Task: estimate the r2SCAN+rVV10 result for TlBiBr4 (C2/c).
Answer: electron density of states mass 0.70 m_e, effective density of conduction states at 300 K 1.5e+19 per cm³, distance to the next conduction band 0.14 eV, hole mass 1.7 m_e, hole density of states mass 2.7 m_e and effective density of valence states at 300 K 1.1e+20 per cm³

Q: What does r²SCAN give for rhombohedral LiSe$_{2}$Y (R$\bar{3}$m)?
A: The hole mass (in the ab plane) is 1.9 m_e and the hole mass (along c) is 0.35 m_e.